Simulation summary

HSE gives CuHfInPd in F-43m (under biaxial strain of +3% in the (110) plane) an electronic DOS in a window of about ±0.2 eV centered on the Fermi energy of 0.304 states/eV per atom, a Fermi velocity averaged over the Fermi surface of 5.965 10⁵ m/s, a strain-induced change in total energy of 21.04 meV per atom and a direction-averaged in-plane stress σ_ip (positive for tension) of 6.229 GPa.
r²SCAN predicts that BaP2Ti in R-3m has an electronic DOS in a window of about ±0.2 eV centered on the Fermi energy of 0.219 states/eV per atom and a Fermi velocity averaged over the Fermi surface of 4.900 10⁵ m/s.